Simulation summary

- Cr2 S3 Se1 (#156), under 2 GPa pressure: PET-MAD-S 1.6+D3(BJ) (machine-learned potential) (remark: without LO-TO splitting) highest Γ-point phonon frequency 512 cm⁻¹
- gadolinium niobate (GdNbO4) (#141), fixed GdVO4 cell: PBE0 (remark: without LO-TO splitting) highest Γ-point phonon frequency 989 cm⁻¹